First-principles data

Crystal  Space group  Method  Rigidity modulus [GPa]  Young modulus [GPa]
orthorhombic Li<sub>2</sub>CoF<sub>4</sub>  Imma  r2SCAN+U  29  75
tetragonal La<sub>5</sub>SbTe<sub>4</sub>  I4/mmm  r2SCAN+rVV10  28  72
hexagonal W<sub>5</sub>N<sub>6</sub>  P6<sub>3</sub>/mcm  r2SCAN+rVV10  247  604
cubic MnFe<sub>4</sub>Si<sub>3</sub>  Im-3m  DFT (r2SCAN)  176  433
calcium ferrite-type strontium indate  -  r2SCAN+rVV10  73  190
orthorhombic CaAgSi<sub>2</sub>  Cmcm  DFT (r2SCAN)  47  118
MgHfO3  R-3  DFT (r2SCAN)  82  211
MgIn2GeN4  Pmn21  r2SCAN+rVV10  70  183
Er2Cu9Ti12O36  P-3  r2SCAN+U  116  298
HfSnO4  Cmmm  r2SCAN+rVV10  103  267
hexagonal ErMn<sub>6</sub>Ge<sub>6</sub>  P6/mmm  DFT (r2SCAN)  99  238
tetragonal CdZn<sub>3</sub>S<sub>4</sub>  I-42m  DFT (r2SCAN)  29  78
calcite-type GaBO3  R-3c  DFT (r2SCAN)  117  297
LiBa2AlGe2  Ibam  r2SCAN+rVV10  24  59
cubic Sc<sub>3</sub>GaO<sub>6</sub>  Ia-3  DFT (r2SCAN)  82  216
L12 niobium trialuminide  -  DFT (r2SCAN)  78  195
Cu3TiS4  P-43m  DFT (r2SCAN)  16  43
cubic Lu<sub>3</sub>MgC  Pm-3m  DFT (r2SCAN)  59  140
tetragonal AgMg<sub>2</sub>GaSe<sub>4</sub>  I-42m  r2SCAN+rVV10  17  46
tetragonal Sc<sub>3</sub>ZnTl<sub>2</sub>  P4/mmm  DFT (r2SCAN)  37  96
CuAu-I-type platinum manganese  -  DFT (r2SCAN)  95  242
AlCrO3  R-3  r2SCAN+U  141  355
Hf3ZrN  Pm  DFT (r2SCAN)  80  200
orthorhombic Ti<sub>3</sub>ON  Imm2  DFT (r2SCAN)  91  238
orthorhombic Ba2SmCu4O8  Cmmm  DFT (r2SCAN)  50  132
MgSeO4  Cmcm  r2SCAN+rVV10  49  120
K2NaGaAs2  Ibam  DFT (r2SCAN)  15  38
monoclinic Ti<sub>6</sub>CSe<sub>2</sub>  C2/m  DFT (r2SCAN)  73  189
Ti<sub>2</sub>GaN MAX phase  -  DFT (PBEsol)  119  289
Cu2CdGeTe4  I-42m  r2SCAN+rVV10  23  59
orthorhombic V<sub>3</sub>Zn  Cmmm  DFT (r2SCAN)  47  126
orthorhombic Hf<sub>2</sub>ZrN<sub>4</sub>  Pnma  DFT (r2SCAN)  121  302